Si3Ge (P-4m2) with B on 1.56% of the Ge sites (1.9×10²⁰ cm⁻³), ordered alloy, periodic array of neutral dopants, at the undoped r2SCAN lattice, no spin-orbit coupling
functional: TASK on r2SCAN geometries
remark: not checked against measurements
Fermi energy measured down from the top of the valence band in the dopant-free host with as many holes and a uniform neutralizing background: 0.138 eV

β-silicon nitride, C-for-N substitution adjacent to a H interstitial, charge 0, on the N site with 3 Si at 1.73 to 1.74 Å, atom: N with 3 Si at 1.72 to 1.74 Å, 2.5 Å from the defect
functional: r²SCAN
ground-state Bader charge of N: -2.31 e
Δq_Bader(N) relative to the pristine bulk: 0.00 e

gaseous AsBr3, name: arsenic tribromide
functional: ωB97X-D3(BJ)
Hirshfeld charge of the arsenic atom: 0.30 e
Hirshfeld charge on each Br atom: -0.10 e

bare Co(0001), reaction AcOH → OAc* + H* (by O-H scission; AcOH = acetic acid), 0.84 nm² cell, gas at 10 Pa
functional: transition-state theory on rev-vdW-DF2//r2SCAN+rVV10
remark: this method missed its lab check on sticking probabilities; assumes that the H is carried off
log₁₀ of the net reaction rate per surface site (s⁻¹) at 150 °C, side reactions ignored: 4.2
log₁₀ of the net reaction rate per surface site (s⁻¹) at 250 °C, side reactions ignored: 3.7
log₁₀ of the net reaction rate per surface site (s⁻¹) at 350 °C, side reactions ignored: 3.2
log₁₀ of the net reaction rate per surface site (s⁻¹) at 450 °C, side reactions ignored: 2.9